Simulation summary

With HSE, we obtain for an Al dopant on a C site (AlC) in 4H-SiC (charge-state-specific ground-state geometry) (remark: the same atoms are lower as another defect; it may have changed its form; not checked against measurements) a change in defect formation energy at -1% strain under uniaxial stress along [100] for charge state 0, most favorable orientation of 93 meV. Calculations on a vacancy–vacancy defect pair (VTi–VO) in anatase (TiO2) (charge-state-specific ground-state geometry) with HSE (remark: not checked against measurements) yield a change in defect formation energy at -1% strain under uniaxial stress along [100] for charge state -2, most favorable orientation, Fermi level at the VBM of 84 meV.